1. Pd-In compound Pd₅In (space group Cmmm, no. 65): r²SCAN Vzz at the In nucleus -1.72 ×10²¹ V/m², EFG asymmetry parameter η at the In site 0.90, magnitude of the In quadrupole coupling constant 32.1 MHz, highest nuclear quadrupole resonance frequency of indium 4.98 MHz
2. La2PdPt4Ga3 (space group P-4m2): r²SCAN density of states at the Fermi level with spin-orbit coupling 0.40 per eV per atom
3. La₆SbO₁₂ (space group R3̄, no. 148): HSE06 calculated Eg (one spin channel) 5.36 eV
4. Ba3InO (space group Pm-3m): r2SCAN+rVV10 barium 5p occupation number per atom 5.9, barycentre of the filled part of the Ba 5p band referenced to the Fermi energy -13.96 eV, indium 5s occupation number per atom 1.6, barycentre of the filled part of the In 5s band referenced to the Fermi energy -4.73 eV, indium 5p occupation number per atom 3.3, barycentre of the filled part of the In 5p band referenced to the Fermi energy -0.60 eV
5. Cu₃TeS₄ (space group Pmn2₁, no. 31): r²SCAN calculated band gap including spin-orbit coupling 0.00 eV
6. hafnium zirconium boride HfZr₂B₆ (space group P6/mmm, no. 191): r²SCAN bare plasma frequency ωpl 4.52 eV, rms band velocity at the Fermi level 9.55 ×10⁵ m/s, figure of merit ρ0λ 23.4 ×10⁻¹⁶ Ω m², smallest intraband plasma frequency 4.48 eV, Drude plasma energy (maximum over directions) 4.53 eV, resistivity scaling figure of merit ρλ for the best axis 23.2 ×10⁻¹⁶ Ω m²
7. IrAt₃ (space group C2/m, no. 12): r2SCAN shifted to the HSE06 gap + SOC 589 nm refractive index for polarization 35° off the c-axis 2.97, refractive index n along [010] at λ = 589 nm 3.15, refractive index at 589 nm for light polarized at 18° to a 3.32
8. La₃SbN₂ (space group Pmmn, no. 59): r²SCAN m*_DOS (electrons) 0.29 mₑ, NC (300 K) 4e+18 per cm³, energy separation between the two lowest conduction bands 0.19 eV, hole mass 0.31 mₑ, density-of-states mass md* for holes 0.47 mₑ, 300 K effective density of valence-band states NV 8.2e+18 per cm³